In-Ga-Zn oxide (amorphous, 1:4:1 metal atomic ratio), In atom (bonded to 6 O at 2.09 to 2.33 Å), pristine structure from quench run 5; HSE06 on r2SCAN geometries (remark: such values missed their lab check, which had only other elements; a learned potential made the glass; the sign means little, as η is near 1); ¹¹⁵In NQCC (C_Q) -171 MHz
non-crystalline In2O3, In atom (bonded to 6 O; 3.67 Å from the defect) at interstitial H (charge -1; as H on metal; nearest metals In at 1.7 Å, In at 2.2 Å, In at 2.6 Å, In at 2.8 Å and In at 2.9 Å); LAK on r2SCAN geometries (remark: such values missed their lab check, which had only other elements; a learned potential made the glass; usually not the lowest form at this charge); ¹¹⁵In NQCC (C_Q) 112 MHz
bare Ir(111), reaction Ru(EtCp)2 → C14H17Ru* + H* (dissociative adsorption), 1.02 nm² cell; r2SCAN+rVV10 (remark: other bonds change too); ZPE contribution to the surface reaction barrier Ea, referenced to the adsorbed reactant -0.14 eV
interstitial Ga in amorphous TaC, atom relaxed after insertion at the largest voids, unweighted mean over sites; r²SCAN (remark: a learned potential made the glass); Ga Bader charge at the local minimum 0.33 e; Bader volume of Ga at its equilibrium site 13.7 Å^3; magnetic moment of Ga at rest (not at a saddle point) 0 μ_B; nearest-neighbor distance of Ga in the relaxed structure 2.10 Å
Ru(0001) surface with a monolayer of hydrogen adsorbed at fcc hollow sites, C atom (in a molecule with no bond to the surface; bonded to N and 2 C; C-N 1.38 Å, C-C 1.40 to 1.41 Å) of intact adsorbed benzotriazole, 0.99 nm⁻² coverage; r2SCAN+rVV10; vertical position with respect to the top non-H surface atom prior to adsorption 3.7 Å
a-In-Ga-O (cation ratio In:Ga = 2:1), O atom (bonded to 4 In; 3.80 Å from the defect) at interstitial H (charge -1; as a hydroxyl; nearest metals Ga at 2.3 Å, In at 2.4 Å, In at 2.5 Å, In at 2.7 Å and In at 2.8 Å); LAK on r2SCAN geometries (remark: such values missed their lab check; a learned potential made the glass; it may ionize in a larger cell; metals trap two of the electrons, and in HSE06 such forms are almost never as stable as charge +1); ¹⁷O quadrupole coupling C_Q (eQV_zz/h) -1.19 MHz
splitting of the Si–O linkage of Si(NH2)3-OSiH3 (a molecular model of silicon oxynitride) by the H2F3⁻ anion in aqueous media, plus 3 explicit H2O, etchant conc. 1 M, proceeding associatively; ωB97M-V/SMD//B3LYP-D4 (remark: this method missed its lab check); third-intermediate (adduct) electronic energy relative to the reactants at infinite separation -138.3 kJ mol⁻¹; electronic energy of the fourth transition state relative to the separated reactants (Si-O breaks and H transfer) -103.8 kJ/mol; electronic energy ΔE of the product complex referenced to the free reactants -140.5 kJ mol⁻¹
In at the Mo(110)/TiN(001) coincidence interface, areal solute density 1/0.84 nm⁻², commensurate 12:10 surface cells, θ = 26.2°, ε(TiN) = -1.9%, -4.1%; GGA-PBEsol (remark: the same calculation in r2SCAN missed its lab check; an idealized interface, with no sites tried inside the TiN; the fracture surfaces are metastable); effect of solute on work of separation, per solute atom, Rice-Wang (positive = cohesion-enhancing, negative = embrittling), Mo-side fracture surface carrying the solute -2.06 eV
an O vacancy with added 2 F near the interface of Al2O3 on In0.5Ga0.5As(110), 0.3 Å into the amorphous Al2O3 from interface 1, the upper (110) face of In0.5Ga0.5As against Al2O3; HSE (remark: one site in one model; includes a wider rearrangement of the stack; not checked against measurements); binding energy (positive if bound) relative to 2 separate atoms of interstitial F 5.6 Å into the amorphous Al2O3 (Fermi level at the VBM of In0.5Ga0.5As) 0.34 eV; binding energy (positive if bound) relative to 2 separate atoms of interstitial F 5.6 Å into the amorphous Al2O3 (Fermi level at mid-gap of In0.5Ga0.5As) -0.18 eV; binding energy (positive if bound) relative to 2 separate atoms of interstitial F 5.6 Å into the amorphous Al2O3 (Fermi level at the CBM of In0.5Ga0.5As) -0.70 eV
reaction NH* → H* + N* on Sc/Si-terminated ScSi(010) (axes c < a < b); harmonic transition-state theory on rev-vdW-DF2 (remark: this method missed its lab check on barriers); log10 of the reverse reaction rate per site in s⁻¹ at unit coverages and 300 °C 1.7
a-InGaZnO4 (6.9 OH/nm²), band of the bend of OH bonded to Ga and In (the higher in wavenumber of 2 such; one mode per cell) at the reacting site before the step O-H* + O-SiMe2(NMe2)* → (O)2SiMe2* + HNMe2 (earlier: SiMe2(NMe2)2 binds at O-H and loses NMe2 as HNMe2), 1.2 nm² surface cell; GGA-PBEsol (remark: such values missed their lab check in r2SCAN+rVV10; one small patch, and a learned potential made the glass); wave number (harmonic) 1328 cm^-1
AlN, Zr dopant on an Al site next to the Al vacancy, charge 0, spin 1, about Cs symmetry, nucleus: Zr with 5 N at 1.95 to 2.57 Å, part of the defect, 4.27 Å from the atom with the most spin; HSE; atomic spin population (Voronoi partitioning) 0.004 electrons; Nd↑ − Nd↓ in the atom's PAW sphere 0.002 electrons
gas-phase dissociative ionization e⁻ + RuCpH(CO) → RuCp(CO) + H⁺ + 2 e⁻; CCSD(T)//ωB97X-D3(BJ) (remark: not checked against measurements; some of this molecule's thresholds have a large triples correction); 0 K thermochemical threshold energy 16.66 eV
InGaZnO4 (R3m) with Ta on 4% of the Ga sites (4.9×10²⁰ cm⁻³), crystal with Ga and Zn in separate layers, periodic array of neutral dopants, at the undoped r2SCAN lattice, no spin-orbit coupling; LAK on r2SCAN geometries (remark: not checked against measurements); dopant scattering strength for electrons 0.80 eV from the band edge at scattering vector 0.50 Å⁻¹, as rms matrix element times cell volume 31 eV Å³
ordered Mg0.25Zn0.75Se (space group P-43m), Sb dopant on a Zn site, alloy with an ordered atomic arrangement; HSE; r_min(Sb–Se), charge state q = +3 2.52 Å; displacement of Sb from the lattice site in charge state +3 0.01 Å; r_min(Sb–Se), charge state q = +2 2.64 Å; displacement of Sb from the lattice site in charge state +2 0.00 Å; r_min(Sb–Se), charge state q = +1 2.74 Å; displacement of Sb from the lattice site in charge state +1 0.01 Å
hydroxylated h-La2O3(0001) (10.0 OH nm⁻²), band of the O-H stretch of hydrogen-bonded OH bonded to Hf and two La (one mode per cell) at the reacting site before the step O-HfCl3* + H2O → O-HfCl2(OH)* + HCl (earlier: HfCl4 binds at O-H and loses Cl as HCl), 1.2 nm² surface cell; r2SCAN+rVV10 (remark: such values missed their lab check in r2SCAN+rVV10; one of several forms of this termination; rough for a hydrogen-bonded group); Morse estimate of the anharmonic vibrational wave number 3404 cm^-1
a shorted capacitor of polar (Pca21) ZrO2 (001) between Ir(110) electrodes, 8 cation planes thick, fcc Ir strained to fit the film, abrupt single-domain model, polarization counted from cubic fluorite, polarized from bottom to top, with one O moved from the film's outermost layer into the electrode at the bottom interface, one per 80 Å², neutral cell, planes counted from the interface that the polarization points away from; r2SCAN+rVV10 (remark: not checked against measurements); N(EF) in cation plane 7 0.0046 per eV per cation; N(EF) in cation plane 8 0.086 per eV per cation
hydrogen transfer to the surface (HCN* → CN* + H*) on Si-terminated Mo3Si(110) with an initial Si adatom density of 17.7 nm⁻², supercell area of 1.35 nm²; harmonic transition-state theory on rev-vdW-DF2 (remark: this method missed its lab check on clean surfaces' barriers; the surface itself rearranges; the search may have missed a lower arrangement of the layer; the saddle is mainly another motion than the bond's breaking); log₁₀ of the forward rate constant kf (s⁻¹) at 200 °C -0.8; log₁₀ of the forward rate constant kf (s⁻¹) at 300 °C 2.0; log₁₀ of the forward rate constant kf (s⁻¹) at 400 °C 4.0; log10 γ at 300 °C, γ = reaction probability per gas-surface collision -3.2
wurtzite CdSe (P63mc) with Al on 6.25% of the Cd sites (1.1×10²¹ cm⁻³), periodic array of neutral dopants, at the undoped r2SCAN+rVV10 lattice, no spin-orbit coupling; TASK on r2SCAN geometries (remark: the same calculation in HSE06 missed its lab check; the Fermi level is uncertain); EF − EV 3.301 eV; doping-induced increase in optical bandgap 1.270 eV
clean Ta(110), surface Ta atom (bonded to H and 10 Ta; level with the adsorbate-free surface's top heavy atom; one of 2 alike) beside reacted GaEt3 (split into C2H5Ga (on Ta), C2H5 (on Ta), C2H4 (on Ta) and H (on Ta)), 0.81 nm⁻² coverage; r2SCAN ΔSCF on r2SCAN+rVV10 geometries (remark: its lab check passed, but had no case like this; other products may be lower); Ta 4f7/2 core-level binding energy (CLBE, Fermi-level reference, aligned to one measured peak) 22.01 eV; ΔBE(Ta 4f7/2) vs. the substrate peak 0.45 eV; initial-state contribution to the Ta 4f7/2 core-level shift relative to the substrate peak 0.55 eV; Ta 4f7/2 XPS shift due to final-state effects, measured from the substrate's own peak -0.10 eV
reaction Cu(CF3C(O)CC(CF3)O)(cod)* → Cu(cod)* + CF3C(O)CC(CF3)O* on Al/Cu-terminated θ-CuAl2(101), cod: 1,5-cyclooctadiene; harmonic transition-state theory on RPBE//rev-vdW-DF2 (remark: the saddle has no imaginary mode on a rigid slab); log₁₀ of the forward rate constant kf (s⁻¹) at 200 °C 11.2; log₁₀ of the forward rate constant kf (s⁻¹) at 300 °C 11.5; log₁₀ of the forward rate constant kf (s⁻¹) at 400 °C 11.6; log10 of the reverse reaction rate per site in s⁻¹ at unit coverages and 300 °C 7.3
gas-phase dissociation Sn(iPr)(NMe2)⁺ → Sn(iPr) + NMe2⁺ (rearranged); ωB97M-V//ωB97X-D3(BJ) (remark: not checked against measurements); D(0 K) 1.20 eV
reaction Ti(N(CH3)2)3(Cp)* → Ti(N(CH3)2)3* + (Cp)* on Si-terminated C54-TiSi2(111) precovered with 17.6 Ti per nm², supercell area of 1.82 nm²; r2SCAN+rVV10//rev-vdW-DF2 (remark: the same calculation in rev-vdW-DF2 missed its lab check on clean surfaces' barriers; the program warned about an electronic state; an adsorbed state may be short-lived; the top lies below the separated reactants or products); reaction barrier measured from the adsorbed reactant -0.03 eV
amorphous In-Zn oxide (In:Zn = 5:1), In atom (bonded to 5 O at 2.06 to 2.25 Å), defect-free, quenched sample 7; HSE06 on r2SCAN geometries (remark: such values missed their lab check, which had only other elements; a learned potential made the glass); ¹¹⁵In NQCC (C_Q) -260 MHz